Calculated properties

formula	space group	case	functional	remark	result
YScAlInN4	P2/m	neutral Y-on-Sc antisite, 32-atom cell, from the pure elements	rSCAN	doubtful: it includes the strain energy of another functional's geometry	defect formation energy 0.84 eV
HgS3Se2Zn4	Imm2	neutral Zn vacancy (site 4 of 4), supercell of 30 atoms	r²SCAN	-	mean outward shift of the defect site's first shell of neighbours -0.045 Å; largest shift of a host atom 0.117 Å
Mo2WPt6Cu3	Cmmm	-	HSE	-	density of states within about 0.4 eV of the Fermi level 0.408 states/eV per atom
AlIn2PSb2	Cm	Ga substituting for Al (next to 2 P and 2 Sb), on 1 of 6 sublattice sites	LDA	doubtful: it includes the strain energy of another functional's geometry	substitution energy 0.31 eV
FeLa2LiO6	R-3	Ag substituting for Fe, on 1 of 4 sublattice sites	PBEsol+DMFT	not the ground state	largest lasting moment of a d shell in the paramagnet 2.843 μB; largest instantaneous moment of a d shell 3.111 μB
Cs2PtF4Cl2	I4/mmm	-	HSE12	-	calculated smallest direct gap 4.267 eV
AgMg4Pd2Rh	R-3m	neutral Mg-on-Ag antisite defect, supercell of 32 atoms	r²SCAN	-	density of states within about 0.4 eV of the Fermi level 0.389 states/eV per atom
Ga2Mg2S5	P-3m1	nanosheet, N = 2 layers	LDA	-	calculated smallest direct gap 1.283 eV
Al4Co3Ni	P4/mmm	neutral Ni vacancy, supercell of 32 atoms	r2SCAN+rVV10	doubtful	density of states within about 0.4 eV of the Fermi level 0.336 states/eV per atom; spin polarisation near the Fermi level 13.27 %; net spin moment of the cell 1.802 μB; largest spin moment on one atom 0.750 μB
(11-20)-oriented AsSc2Te surface	P63/mmc	slab thickness = 9.8 Å	GGA-PBEsol	-	work function 3.77 eV
Ba5Ca5Sr2	C2/m	neutral Ca-on-Ba antisite defect (next to 2 Ba, 8 Ca and 4 Sr), supercell of 36 atoms	r²SCAN	-	density of states within about 0.4 eV of the Fermi level 1.398 states/eV per atom
AgCuGa2Te2Se2	C2	-	HSE	-	bulk modulus 52 GPa